Q: What does DFT-PBEsol give for NiCo3GeSi3 (space group R3, No. 146) (under biaxial strain of +1% in the (0001) plane)?
A: The a is 6.336 Å, the c lattice constant is 7.698 Å, the mass per unit volume is 7.304 g/cm3, the average nearest-neighbour interatomic distance is 2.327 Å, the d_min(Co–first shell) is 2.312 Å and the d_max from Co to its first coordination shell is 2.792 Å.